According to PBEsol ΔSCF on r2SCAN+rVV10 geometries, a surface Sb atom (bonded to 3 Ga; level with the surface's top heavy atom; one of 6 alike) of bare GaSb(110) (remark: the substrate's Sb line converged slowly; less sure, as electrons probably drifted into a level that the hole pulls down) has a core-level Sb 3d5/2 binding-energy shift (relative to the substrate's own line) of -0.27 eV.
According to PBEsol ΔSCF on r2SCAN+rVV10 geometries, a Sb atom (bonded to 3 O) of gaseous triethoxoantimony (Sb(OEt)3) (molecule in vacuo) (remark: its lab check passed, but lacked some of these elements) has a core-level Sb 3d5/2 binding-energy shift (relative to Sb bonded to 3 H in gaseous SbH3) of 0.28 eV.
At the r2SCAN ΔSCF on r2SCAN+rVV10 geometries level, a Sb atom (bonded to 3 Br) of gaseous antimony tribromide (SbBr3) (molecule in vacuo) (remark: its lab check passed, but lacked some of these elements) shows a core-level Sb 3d5/2 binding-energy shift (relative to Sb bonded to 3 H in gaseous SbH3) of 1.71 eV, an initial-state part of the Sb 3d5/2 shift (relative to Sb bonded to 3 H in gaseous SbH3) of 2.39 eV and a final-state (screening) part of the Sb 3d5/2 shift (relative to Sb bonded to 3 H in gaseous SbH3) of -0.68 eV.
According to HSE06 ΔSCF on r2SCAN+rVV10 geometries, a Sb atom (bonded to 3 Si) of gaseous tris(trimethylsilyl)antimony (Sb(SiMe3)3) (isolated molecule) (remark: its lab check passed, but lacked some of these elements) has a core-level Sb 3d5/2 binding-energy shift (relative to Sb bonded to 3 H in gaseous SbH3) of -2.55 eV.
According to RPBE ΔSCF on r2SCAN+rVV10 geometries, a Sb atom (bonded to 3 N) of gaseous tris(dimethylamido)antimony (Sb(NMe2)3) (molecule in vacuo) (remark: its lab check passed, but lacked some of these elements) has a core-level Sb 3d5/2 binding-energy shift (relative to Sb bonded to 3 H in gaseous SbH3) of -0.90 eV.
At the PBEsol ΔSCF on r2SCAN+rVV10 geometries level, a Sb atom (bonded to 3 C, and to 3 Cu of the surface) of intact adsorbed SbMe3 on pristine Cu(111) (adsorbate coverage of 1.14 per nm²) (remark: not checked against measurements) shows a core-level Sb 3d5/2 binding-energy shift (relative to Sb bonded to 3 C in gaseous SbMe3, after adding the adsorbate-free surface's work function) of -0.49 eV.